Calculated properties

Crystal & Space group & Theory & Calculated bandgap energy [eV] \\
\hline
rhombohedral ThHf₄C₅ (thorium hafnium carbide) & #166 & r2SCAN & 0.00 \\
cubic MgSc₂O₄ (magnesium scandium oxide) & #227 & DD-RSH-CAM & 7.62 \\
CsLa3O5 & Pnma & HSEsol & 5.00 \\
tetragonal Ag₁₆ZnB₁₅Se₃₂ & #82 & r2SCANh & 0.00 \\
monoclinic Re₂Fe₇ intermetallic & #12 & r2SCAN & 0.00 \\
rhombohedral LiZr₄Se₈ (lithium zirconium selenide) & #166 & r2SCAN & 0.00 \\
C3O6N8 & P21212 & r2SCAN+rVV10 & 2.70 \\
Co7Ni2 & P-31m & PBEsol & 0.00 \\